Computed values

compound & space group & system & functional & WF [eV] \\
\hline
TmNiGa & Pnma & (001) surface, ending in Tm over Ni & r²SCAN & 3.20 \\
rhombohedral Zr6CN3 (01-12) surface & R3 & terminated by 2 Zr, with CN beneath & r²SCAN & 2.95 \\
hexagonal Cr2GaC (chromium gallium carbide) & P63/mmc & (0001) slab, Cr-terminated, with C beneath & r²SCAN & 4.09 \\
trigonal Ca9Bi3N2 (10-11) surface & P-3m1 & Ca-terminated, with CaBi3 beneath & r2SCAN+rVV10 & 3.20 \\
B2 IrAl (111) surface & Pm-3m & terminated by a half-occupied layer of Ir, with Al beneath & r²SCAN & 4.89 \\
Ti3GaC2 & P63/mmc & (10-12) surface, ending in half a plane of Ga2C2 over Ti & r²SCAN & 4.52 \\
Ag2HgGeTe2Se2 & Fmm2 & (010) surface, ending in HgGeSe2 over Te & r2SCAN+rVV10 & 5.37 \\
hexagonal LiHg3 (10-11) surface & P63/mmc & terminated by 2 Hg, with LiHg beneath & r²SCAN & 3.94 \\